{"compound": "La5Ge3", "space_group": "P63/mcm", "system": "(0001) surface", "method": "DFT (r2SCAN)", "surface energy [J/m²]": 0.78}
{"compound": "Ti₁₃Ta₄O₄N₁₅", "space_group": "P-3m1, #164", "system": "(0001) face", "method": "DFT (r2SCAN)", "surface energy [J/m²]": 0.04}
{"compound": "TiVO₄(OH)", "space_group": "P-1, #2", "system": "(1-11) face", "method": "r²SCAN+U+rVV10", "surface energy [J/m²]": 0.59}
{"compound": "Ge₅NbOF₁₅", "space_group": "P1, #1", "system": "(10-3) face", "method": "r²SCAN+rVV10", "remark": "perhaps lowered by a distortion", "surface energy [J/m²]": 0.29}
{"compound": "Ir3In6Te", "space_group": "Fmm2", "system": "(010) surface", "method": "DFT (r2SCAN)", "surface energy [J/m²]": 1.08}
{"compound": "LiY9W4O24", "space_group": "P-1", "system": "(01-1) surface", "method": "DFT (r2SCAN)", "remark": "may be polar", "surface energy [J/m²]": 1.01}
{"compound": "ZnBe₃Te₄", "space_group": "I-42m, #121", "system": "(102) face", "method": "r²SCAN+rVV10", "surface energy [J/m²]": 0.53}
{"compound": "ScTi₅N₄", "space_group": "P-1, #2", "system": "(2-21) face", "method": "DFT (PBEsol)", "surface energy [J/m²]": 1.93}
{"compound": "CuMg₃AlTe₅", "space_group": "P2₁, #4", "system": "(100) face", "method": "r²SCAN+rVV10", "surface energy [J/m²]": 0.42}
{"compound": "Sr₃Ca₂Pb₃", "space_group": "P6₃/mcm, #193", "system": "(10-12) face", "method": "DFT (r2SCAN)", "surface energy [J/m²]": 0.50}
{"compound": "NaCuTiO3", "space_group": "C2/m", "system": "(001) surface", "method": "DFT (r2SCAN)", "surface energy [J/m²]": 0.57}
{"compound": "ScZr4Co2Ni3Sn5", "space_group": "C2", "system": "(40-3) surface", "method": "DFT (r2SCAN)", "surface energy [J/m²]": 1.66}
{"compound": "MnSn₂S₂Cl₂", "space_group": "C2/m, #12", "system": "(001) face", "method": "r²SCAN+rVV10", "surface energy [J/m²]": 0.13}
{"compound": "RbCuTe", "space_group": "P4/nmm, #129", "system": "(001) face", "method": "r²SCAN+rVV10", "surface energy [J/m²]": 0.18}
{"compound": "Ba₂Cu₂ThS₅", "space_group": "C2/m, #12", "system": "(10-1) face", "method": "DFT (r2SCAN)", "surface energy [J/m²]": 0.40}
{"compound": "Cd4Ta2O9", "space_group": "P21/c", "system": "(101) surface", "method": "DFT (r2SCAN)", "surface energy [J/m²]": 1.08}
{"compound": "Ba₃FeSi₂O₈", "space_group": "C2/m, #12", "system": "(11-1) face", "method": "DFT (r2SCAN)", "surface energy [J/m²]": 0.80}
{"compound": "Mg₂TlSn₂As₅", "space_group": "P-4, #81", "system": "(110) face", "method": "r²SCAN+rVV10", "surface energy [J/m²]": 0.81}
{"compound": "Y5Ir4Ge10", "space_group": "P4/mbm", "system": "(110) surface, another cut", "method": "DFT (r2SCAN)", "surface energy [J/m²]": 1.38}
{"compound": "HfB2O5", "space_group": "P21/c", "system": "(11-1) surface", "method": "DFT (PBEsol)", "surface energy [J/m²]": 1.11}
{"compound": "TiTaN₃", "space_group": "R3c, #161", "system": "(10-14) face", "method": "DFT (r2SCAN)", "surface energy [J/m²]": 1.68}
{"compound": "Ag₂HgSiSeS₃", "space_group": "Cm, #8", "system": "(11-1) face", "method": "DFT (r2SCAN)", "remark": "perhaps lowered by a distortion", "surface energy [J/m²]": 0.32}
{"compound": "SrHf(BO3)2", "space_group": "R-3", "system": "(01-12) surface", "method": "DFT (r2SCAN)", "surface energy [J/m²]": 0.78}
{"compound": "Nb₄PtZn₂", "space_group": "Cmmm, #65", "system": "(111) face", "method": "DFT (r2SCAN)", "surface energy [J/m²]": 2.33}
{"compound": "Mg8Rh5", "space_group": "Fd-3m", "system": "(211) surface", "method": "DFT (r2SCAN)", "surface energy [J/m²]": 1.35}
{"compound": "NiB", "space_group": "Cmcm, #63", "system": "(110) face, spin-unpolarized", "method": "DFT (r2SCAN)", "surface energy [J/m²]": 2.05}
{"compound": "orthorhombic SrZrO₃", "space_group": "Pnma, #62", "system": "(010) face", "method": "DFT (r2SCAN)", "surface energy [J/m²]": 1.33}
{"compound": "Zn2InNbN4", "space_group": "I-42m", "system": "(100) surface", "method": "r²SCAN+rVV10", "surface energy [J/m²]": 2.01}
{"compound": "K₄Cu₂Te₂S", "space_group": "Pbcn, #60", "system": "(101) face", "method": "DFT (r2SCAN)", "remark": "perhaps lowered by a distortion", "surface energy [J/m²]": 0.23}
{"compound": "Mg3ZnSe4", "space_group": "P-43m", "system": "(110) surface", "method": "DFT (r2SCAN)", "surface energy [J/m²]": 0.51}
{"compound": "Ca₃SbO", "space_group": "Pm-3m, #221", "system": "(110) face", "method": "DFT (r2SCAN)", "surface energy [J/m²]": 0.37}
{"compound": "Sr₆Si₂O₉Te", "space_group": "Fm-3m, #225", "system": "(331) face", "method": "DFT (r2SCAN)", "remark": "may be polar", "surface energy [J/m²]": 1.20}